1. delta-AuSn [P63/mmc], Y substituting for Au, 1 in 16: DFT-r2SCAN lattice constant a 4.365 Å, lattice constant c 5.705 Å, mean distance from the doped site to its 8 nearest neighbours 3.040 Å, change in volume per atom 2.338 %
2. WMoSiGe3 [Cm]: DFT-r2SCAN lattice constant a 8.737 Å, lattice constant b 3.291 Å, lattice constant c 6.591 Å, density 9.949 g/cm³, mean distance to the nearest neighbour 2.634 Å, β of the conventional cell 112.2 °
3. Sr3V2O8 [R-3m, No. 166], Ca-on-Sr substitution (Ca_Sr) (6-fold site), 1 of 12 replaced: DFT-r2SCAN lattice constant a 5.608 Å, lattice constant c 20.01 Å, mean distance from the doped site to its 6 nearest neighbours 2.484 Å, change in volume per atom -0.578 %
4. Ru4Pt [P6_3/mmc, No. 194]: DFT-r2SCAN lattice constant a 2.716 Å, lattice constant c 21.70 Å
5. NbVSb4 [Cm, No. 8], W-on-Nb substitution (W_Nb), 1 of 6 replaced: DFT-r2SCAN lattice constant a 10.14 Å, lattice constant b 3.647 Å, lattice constant c 8.207 Å, mean distance from the doped site to its 9 nearest neighbours 2.889 Å, change in volume per atom -0.568 %
6. MgGaAlO4 [C2/m], Cd substituting for Ga, 1 in 6: DFT-r2SCAN lattice constant a 9.426 Å, lattice constant b 2.852 Å, lattice constant c 9.559 Å, mean distance from the doped site to its 6 nearest neighbours 2.171 Å, change in volume per atom 2.550 %
7. Na2CuAs [Cmcm, No. 63]: DFT-PBEsol lattice constant a 8.814 Å, lattice constant b 7.105 Å, lattice constant c 5.257 Å, density 3.721 g/cm³, mean distance to the nearest neighbour 2.661 Å, mean distance from Na to its 15 nearest neighbours 3.289 Å
8. Nb5Al [C2/m, No. 12], Cd-on-Al substitution (Cd_Al), 1 of 4 replaced: DFT-r2SCAN lattice constant a 4.527 Å, lattice constant b 13.67 Å, lattice constant c 3.450 Å, mean distance from the doped site to its 14 nearest neighbours 3.064 Å, change in volume per atom 0.825 %
9. Mg2MnO3 [Immm, No. 71], Al-on-Mn substitution (Al_Mn), 1 of 6 replaced: DFT-r2SCAN lattice constant a 2.997 Å, lattice constant b 4.294 Å, lattice constant c 9.068 Å, mean distance from the doped site to its 6 nearest neighbours 1.978 Å, change in volume per atom -1.084 %
10. BaZn2 [Imma, No. 74]: DFT-r2SCAN lattice constant a 5.051 Å, lattice constant b 8.120 Å, lattice constant c 7.534 Å
11. BaSrCoWO6 [F-43m, No. 216]: DFT-r2SCAN (remark: not the ground state) lattice constant a 7.993 Å
12. BaAu3Ge [C2/m]: DFT-PBEsol lattice constant a 9.098 Å, lattice constant b 9.126 Å, lattice constant c 5.462 Å
13. ZrTi2SiO8 [Cmmm, No. 65]: DFT-HSE06 lattice constant a 6.339 Å, lattice constant b 6.484 Å, lattice constant c 5.957 Å, density 4.653 g/cm³, mean distance to the nearest neighbour 1.877 Å, shortest distance between two atoms 1.766 Å
14. Al3B4N7 [R3m], C substituting for N (site 5 of 7), 4.76% C: DFT-r2SCAN lattice constant a 2.815 Å, lattice constant c 48.53 Å, mean distance from the doped site to its nearest neighbour 1.536 Å, change in volume per atom 0.706 %
15. TaS2 [R-3m, No. 166], Te-on-S substitution (Te_S) (site 2 of 2), 1 of 16 replaced: r2SCAN+D3(BJ) lattice constant a 3.379 Å, lattice constant c 36.85 Å, mean distance from the doped site to its 3 nearest neighbours 2.776 Å, change in volume per atom 3.300 %
16. Ta2WMoO11 [R3m, No. 160]: r2SCAN+rVV10 lattice constant a 5.642 Å, lattice constant c 24.95 Å